DFT results

clean Ge(001)-2×1, strained by −1.5% in its plane, reaction GeH4(g) → GeH3* + H* (dissociative adsorption) at the two atoms of one dimer (bare Ge and bare Ge), 2.48 nm² cell by r2SCAN+rVV10 => transition-state interatomic distance of the Ge–Ge bond made in the reaction 2.88 Å, transition-state interatomic distance of the H–Ge bond made in the reaction 1.68 Å, TS bond length of the Ge–H bond that is cleaved 1.85 Å, lower bound on the imaginary vibrational wavenumber of the transition state 319 1/cm